Computed values

We ran r2SCAN on a (100)-oriented film of CaZn2GaSi (thickness t ≈ 8 Å (ordered-cell indices), Ba substitution at the outermost Ca sites) and found that its density of states within about 0.2 eV of the Fermi level is 0.295 states/eV per atom.

We ran r2SCAN on cubic TmAg2In in Fm-3m and found that its density of states within about 0.2 eV of the Fermi level is 2.318 states/eV per atom, its mean Fermi velocity is 1.593 10⁵ m/s, its spin polarisation near the Fermi level is -82.67 % and its largest spin moment on one atom is 1.554 μB.

We ran MGGAC on the (110) surface plane of tetragonal NbRhAu in I4mm (7.1 Å thick) and found that its density of states within about 0.2 eV of the Fermi level is 0.722 states/eV per atom.

When the (001) surface of Pd8GaGe2 in Immm (5.8 Å film) is calculated with r²SCAN+SOC, the density of states within about 0.2 eV of the Fermi level is 0.471 states/eV per atom.

We ran r2SCAN on the (0001) surface plane of rhombohedral BaPb3 in R-3m (22.6 Å thick) and found that its density of states within about 0.2 eV of the Fermi level is 0.455 states/eV per atom.

When the (100) surface of SrAgCu in I-4m2 (6.4 Å film) is calculated with HSE06, the density of states within about 0.2 eV of the Fermi level is 0.383 states/eV per atom.

When the (100) surface plane of triclinic V3W3Mo in P-1 (9.2 Å thick) is calculated with MVS, the density of states within about 0.2 eV of the Fermi level is 0.755 states/eV per atom.

We ran r2SCAN on a (110)-oriented film of CaLaZnIn (approximately 8 Å thick, with Ba on the outermost Ca sites) (remark: doubtful) and found that its density of states within about 0.2 eV of the Fermi level is 0.556 states/eV per atom.

We ran PBEsol on the (10-11) surface plane of rhombohedral Fe2CoNi2 in R-3m (8.5 Å thick) (remark: doubtful: the cells may differ in a second way, such as a distortion that only some of them made, so their differences needn't come from the stated change) and found that its density of states within about 0.2 eV of the Fermi level is 1.073 states/eV per atom.

When the (111) surface plane of cubic Pd2Ni6N in Fm-3m (16.9 Å thick) is calculated with MGGAC, the density of states within about 0.2 eV of the Fermi level is 1.233 states/eV per atom.

When the (101) surface of Rh2CuAl3 in P4/mmm (11.2 Å film) is calculated with vdW-DF-cx, the density of states within about 0.2 eV of the Fermi level is 0.394 states/eV per atom.

We ran HSE06 on the (110) surface plane of cubic MgRuCoGe in F-43m (18.8 Å thick) and found that its density of states within about 0.2 eV of the Fermi level is 0.342 states/eV per atom.